DFT results

strontia in P4/nmm, no. 129 by r2SCANh => total magnetic moment per atom 0.00 μB/atom
SrCrO<sub>2</sub> in Cmcm, no. 63 by r2SCAN meta-GGA => total magnetic moment per atom 0.00 μB/atom